{"compound": "Pd4CoIr7", "space_group": "C2", "method": "MACE-MPA-0 (machine-learned potential)", "B0 [GPa]": 271}
{"compound": "Mo4Ru5Al", "space_group": "P4/mmm", "method": "PET-OMat-S (machine-learned potential)", "B0 [GPa]": 252}
{"compound": "KHSe", "space_group": "P21/m", "method": "DFT (PBEsol)", "B0 [GPa]": 14}
{"compound": "SrAu4Bi4", "space_group": "I4/m", "method": "r2SCAN meta-GGA", "B0 [GPa]": 46}
{"compound": "BaCaPCl", "space_group": "R3m", "method": "r2SCAN meta-GGA", "B0 [GPa]": 33}
{"compound": "Ta2TiSiC4", "space_group": "P3m1", "method": "r2SCAN meta-GGA", "B0 [GPa]": 202}
{"compound": "Ti2TaW5", "space_group": "P42/mmc", "method": "PET-MAD-S 1.6 (machine-learned potential)", "B0 [GPa]": 205}
{"compound": "Ni3Cu7", "space_group": "C2/m", "method": "EAM (force field)", "B0 [GPa]": 151}